Computed values

With PET-MAD-S 1.6 (machine-learned potential), we obtain for YGaAl$_{2}$N$_{4}$ (No. 12) (-1% uniaxial strain along [100]) a volume of 10.1 Å³ per atom. Calculations on Sc2OsCo2Ga10 (P4/mbm) with DFT (PBE) yield an energy of formation of -0.40 eV per atom.